Computed values

formula	system	functional	Voronoi atomic spin population ρ [electrons]
4H-SiC	(Va$_{\mathrm{Si}}$–As$_{\mathrm{Si}}$) defect complex, 4H polytype, charge -1, spin 1, on the quasi-cubic site of Si and the quasi-cubic site of Si, about C1 symmetry, nucleus: Si with 4 C at 1.83 to 1.90 Å, 4.92 Å from the atom with the most spin	DD-PBE0 on HSE06 geometries	0.008